Calculated properties

Crystal, System, Method, Remark, Segregation energy from the film's middle (negative if favorable) [eV per Zr]
a free-standing (001) film of 6 cation layers cut from monoclinic (P21/c) HfO2, "2×1 cell, bare, doped with 1 Zr for Hf per 53 Å² cell, dopants in the outermost cation layer", r2SCAN on r2SCAN+rVV10 geometries, the same calculation in r2SCAN+rVV10 missed its lab check, -0.177